vdW-DF2 run on epsilon-InSe (P-6m2), sheet, 3 layers finished: hole mass (harmonic mean over directions) = 1.487 m_e
PBE+D3(BJ) run on GaS (R-3m, no. 166), isolated sheet, number of layers: 1 finished: hole mass (harmonic mean over directions) = 3.699 m_e
PW91 run on HfZnO3 (R3c, no. 161) finished: hole mass (harmonic mean over directions) = 2.621 m_e
DFT (PBEsol) run on Cd2Zn2TeSe2S (P2, no. 3) finished: hole mass (harmonic mean over directions) = 0.173 m_e, energy of mixing from Zn4TeSe2S and Cd4TeSe2S in the P-42m structure = 11.89 meV/atom
DFT (PBEsol) run on Na2TeO3 (P-3, no. 147) finished: hole mass (harmonic mean over directions) = 2.879 m_e, elastic constant C11 = 85.32 GPa, elastic constant C12 = 31.12 GPa, elastic constant C13 = 14.11 GPa, elastic constant C33 = 59.14 GPa, elastic constant C44 = 9.36 GPa
BLYP run on Al6AsPN4 (Cm, no. 8) finished: hole mass (harmonic mean over directions) = 1.043 m_e
DFT-LDA run on CaSrC2O6 (R-3, no. 148) finished: hole mass (harmonic mean over directions) = 2.395 m_e, energy of mixing from CaCO3 and SrCO3 in the R-3c structure = -4.183 meV/atom
mBJ run on Al4ScYN6 (Pm, no. 6) finished: hole mass (harmonic mean over directions) = 0.560 m_e
r2SCAN+rVV10 run on Sn3Ge5S4Se4 (Pm, no. 6) (remark: doubtful: differences from other cells or methods may come from unequal k-meshes, smearings or other settings) finished: hole mass (harmonic mean over directions) = 0.554 m_e
vdW-DF-cx run on Rb3NaMg4F12 (Im-3m) (remark: doubtful) finished: hole mass (harmonic mean over directions) = 2.671 m_e
DFT (PBEsol) run on Cd3SrF8 (Pm-3m, no. 221) (remark: doubtful) finished: hole mass (harmonic mean over directions) = 2.438 m_e
SCAN run on alpha-GeSe (Pnma), sheet, 3 layers (remark: doubtful) finished: hole mass (harmonic mean over directions) = 0.235 m_e